{"formula": "Ti6ZrMoC4", "sg": "#160", "xc": "DFT-PBEsol", "incompressibility [GPa]": 151}
{"formula": "Cd3Hg2SeTe4", "sg": "#160", "case": "ε_biax = -0.8% in the (10-10) plane", "xc": "Stillinger-Weber (force field)", "V/N [Å³/atom]": 32.3}
{"formula": "ZrPd3", "sg": "I4/mmm", "case": "on the lattice of TaPd3", "xc": "DFT-r2SCAN", "DOS within ~0.2 eV of EF [states/eV per atom]": 0.342, "mean magnitude of the group velocity on the Fermi surface [10⁵ m/s]": 5.352, "intraband plasma frequency ωp (isotropic average) [eV]": 4.546, "intraband plasma frequency ωp (E ∥ ab) [eV]": 4.521, "Drude plasma frequency for light polarized along c [eV]": 4.593, "product of resistivity and electron mean free path, averaged over directions [10⁻¹⁶ Ω m²]": 15.94}
{"formula": "Ge9C", "sg": "#160", "xc": "r2SCAN+rVV10", "DOS within ~0.2 eV of EF [states/eV per atom]": 0.063}